Calculated properties

Crystal  System  Method  Remark  Result
α-cristobalite SiO2(101) with 4.9 single silanols per nm²  band of the wag of NH2 bonded to Hf (mixed with the Hf-N stretch of NH2 bonded to Hf; one mode per cell) at the reacting site after the step O-HfCl3* + NH3 → O-HfCl2(NH2)* + HCl (earlier: HfCl4 binds at O-H and loses Cl as HCl), 1.6 nm² cell  rev-vdW-DF2  such values missed their lab check in r2SCAN+rVV10; the product may have lower forms; less sure, as it couples to atoms that were held  harmonic frequency ω 520 cm-1
Si(100)-(2×1), with one H on each dimer atom  band of the twist of CH2 bonded to C and Si (mixed with the rock of CH3 bonded to C; the lower in wavenumber of 2 such; one mode per cell) at the reacting site after the step Si-H* + Si(nPr)(OMe)3 → Si-Si(nPr)(OMe)2* + MeOH, 1.2 nm² cell  r2SCAN+rVV10  the product may have lower forms  harmonic frequency ω 993 cm-1; harmonic frequency with H replaced by D 732 cm-1